Simulation summary

According to PBEsol, the (010) surface of YScInN3 in Imm2, no. 44 (d_slab = 9.4 Å) has a conduction band minimum below the vacuum level of 2.7 eV.
According to PW91, a two-dimensional crystal of GaTe has a VBM depth below vacuum of 5.3 eV.
At the LDA level, Si4Sn3Ge in P-43m shows a density of states N(E) averaged over approximately EF ± 0.4 eV of 0.052 states/eV per atom.
According to PBE, In2AlP2As in P3m1 has a unit cell dimension a of 4.154 Å and a lattice constant c of 10.20 Å.
At the AM05 level, HfMoAs2 in Imm2, no. 44 shows a density of states N(E) averaged over approximately EF ± 0.2 eV of 0.195 states/eV per atom and a ⟨vF⟩ of 3.199 10⁵ m/s.
At the PW91 level, Co2Pd in P-3m1, no. 164 (biaxially strained by -1% in the (0001) plane ({111} in cubic notation)) shows a largest local spin magnetic moment μ_spin of 1.791 μB.
At the GFN1-xTB (tight binding) level, NbW3S8 in Pm, no. 6 (remark: doubtful: it relaxed to a cell whose proportions differ from the given one's by over 8%) shows a mean atomic volume of 17 Å³ per atom.
According to PBE+D3(BJ), a two-dimensional crystal of SnPtSe4 in C2/m, no. 12 (2-layer stack) has an average nearest-neighbor distance ⟨dNN⟩ of 2.560 Å, a thickness excluding van der Waals radii of 8.537 Å and an average spacing between adjacent layers of 5.497 Å.
At the PBE+rVV10L level, O substituting for N (site 3 of 4) in YSc2N3 in C2/m (1 in 12) (remark: doubtful: it includes the strain energy of another functional's geometry) shows a substitution energy of -3.2 eV.
At the PBEsol level, Ga on the Si site (site 2 of 2) in ScSi2NbO8 in I-4m2, no. 119 (1 in every 6 substituted) (remark: doubtful: it includes the strain energy of another functional's geometry) shows a substitution energy of 5.8 eV.
At the PBE level, the (010) surface of PdNiGe2 in Pmc21, no. 26 (d_slab = 11.9 Å) shows a density of states N(E) averaged over approximately EF ± 0.2 eV of 0.445 states/eV per atom.
According to PBEsol, ZrPtGe2 in Pmn21 (remark: doubtful: it includes the strain energy of another functional's geometry) has an E_f of -0.6 eV atom⁻¹.
According to PBE, the (010) surface of Li3Mg2 in C2/m (9.6 Å film) has a WF of 3.3 eV.
According to EAM (force field), the (0001) surface of δ-Pd2Al3 in P-3m1 (5.2 Å film) has a surface energy of 0.9 J/m2.
At the PBEsol level, Sc on the Zr site (next to 6 N) in Zr3CN2 in P-3m1, no. 164 (1 in every 12 substituted) shows a density of states N(E) averaged over approximately EF ± 0.4 eV of 0.263 states/eV per atom.
At the SevenNet-0 (machine-learned potential) level, Sn on the In site in YSc2InN4 in I-4m2, no. 119 (-0.75% (001) epitaxial strain, dopant fraction 1/5) shows a substitution energy of 0.4 eV.
At the LDA level, S on the Sb site in In3P2Sb in P3m1, no. 156 (in-plane biaxial strain of +2%, (0001) orientation (pseudocubic {111}), 1-in-4 substitution) shows a computed E_gap (HOMO-LUMO) of 0.000 eV.
According to LDA, SnPbPBr in P2/m, no. 10 has an E_f of -0.5 eV atom⁻¹.
At the HSE06@PBE level, the (11-20) surface of CuPt-ordered InGaP2 (d_slab = 8.1 Å) shows a computed Eg^dir of 2.135 eV. When bulk Ga0.5In0.5P (CuPt-ordered, R3m) is measured, the band gap is 1.85 eV (298 K, ordered alloy, smallest gap observed).
According to LDA, a two-dimensional crystal of PbSiN2 in P3m1, no. 156 (2-layer stack) (remark: doubtful) has a WF of 6.3 eV.
At the PET-MAD-S 1.6 (machine-learned potential) level, a neutral Te-on-Sn antisite defect in a sheet of SnSb2Te4 (relative to the pure elements, supercell of 28 atoms) shows a formation energy E_f of 1.3 eV.
At the PBE level, the neutral O self-interstitial in monoclinic NaOH (relative to the pure elements, supercell of 24 atoms) shows a formation energy E_f of 2.1 eV.
At the LDA level, the (010) surface of GaAl2As3 in Imm2, no. 44 (d_slab = 6.1 Å) shows a computed E_gap of 0.3 eV.
According to r2SCAN+rVV10, Bi3SbS2Se4 in Cm has a mean atomic volume of 28 Å³ per atom.